Calculated properties

Formula & Space group & System & observed & Theory & Remark & Result \\
\hline
Hf$_{5}$NbCN$_{5}$ & P3m1, #156 & - & - & PBE & - & unit cell dimension a 3.219 Å; lattice parameter c 15.71 Å \\
Pb$_{6}$SSe$_{3}$Te$_{2}$ & P3m1, #156 & - & - & r²SCAN & - & unit cell dimension a 4.431 Å; lattice parameter c 21.68 Å \\
In$_{2}$CS & R3m, #160 & - & - & PBEsol & - & unit cell dimension a 3.791 Å; lattice parameter c 19.79 Å \\
GaAlNAs & P3m1 & - & - & r²SCAN & - & unit cell dimension a 3.599 Å; lattice parameter c 11.86 Å \\
ZrSiC$_{2}$ & P6$_{3}$mc, #186 & Zr-site Sc, +1% biaxial strain in the (0001) plane (indexed on the ordered cell), 25% Sc doping & - & PBEsol & - & unit cell dimension a 3.319 Å; lattice parameter c 11.20 Å; average of the 4 shortest interatomic distances from the doping site 2.173 Å; atomic volume change ΔΩ/Ω$_{0}$ 0.201 % \\
Li$_{2}$MgMn$_{3}$O$_{8}$ & R$\bar{3}$m, #166 & Mn-site Fe, 1 out of 6 & - & PBE & - & unit cell dimension a 5.756 Å; lattice parameter c 14.69 Å; average of the 6 shortest interatomic distances from the doping site 1.911 Å; atomic volume change ΔΩ/Ω$_{0}$ -0.468 % \\
InGa3O6 & Cm & N substituting for O (site 1 of 6), 16.7% N & - & PBEsol & doubtful & unit cell dimension a 11.33 Å; unit-cell parameter b 3.122 Å; atomic volume change ΔΩ/Ω$_{0}$ -5.558 % \\
Lu$_{2}$TaNbO$_{8}$ & P2, #3 & - & - & PBE & doubtful & unit cell dimension a 5.048 Å; average distance between Lu and its 6 nearest neighbours 2.255 Å \\
Ta$_{2}$Si (ditantalum silicide) & I4/mcm, #140 & Ta-site Sc, 1 out of 16 & - & r²SCAN & - & unit cell dimension a 6.189 Å; lattice parameter c 5.063 Å; average of the 15 shortest interatomic distances from the doping site 3.034 Å; atomic volume change ΔΩ/Ω$_{0}$ 0.744 % \\
rhombohedral zinc thioindate & - & - & a = 3.873, c = 37.067 Å (polytype IIIa), density 4.38 g/cm³ ((III)a layered polytype) & r²SCAN+D3(BJ) & - & unit cell dimension a 3.874 Å; lattice parameter c 36.63 Å; mass per unit volume 4.429 g/cc; nearest-neighbor distance averaged over all atoms 2.436 Å; mean spacing of neighbouring layers 12.21 Å \\
corundum-type diindium trioxide & R$\bar{3}$c, #167 & In-site Zn, 1 out of 12 & - & PBEsol & - & unit cell dimension a 5.489 Å; lattice parameter c 14.50 Å; average of the 6 shortest interatomic distances from the doping site 2.121 Å; atomic volume change ΔΩ/Ω$_{0}$ -1.412 % \\
ordered In$_{0.5}$Ga$_{0.5}$N & Cm, #8 & Ga-site Cd (site 1 of 3), 11.1% Cd-doped & - & PBEsol & - & unit cell dimension a 12.47 Å; unit-cell parameter b 3.374 Å; lattice parameter c 8.033 Å; average of the 4 shortest interatomic distances from the doping site 2.217 Å; atomic volume change ΔΩ/Ω$_{0}$ 1.800 % \\